[r2SCAN on r2SCAN+rVV10 geometries] bare CoSi2(111), ending in a Si-Co-Si trilayer, reacted InMe3 (split into CH3In (on Co and Si), CH3 (on Co and Si) and CH3 (on Si)), coverage 0.91 per nm² (remark: other products may be lower): electron work function (EWF) with adsorbate = 4.34 eV
[r2SCAN on r2SCAN+rVV10 geometries] Ru(0001)-(1×1)-H with H in all fcc hollows, intact adsorbed AlH3(NMe3), surface coverage 0.99 nm⁻²: electron work function (EWF) with adsorbate = 3.28 eV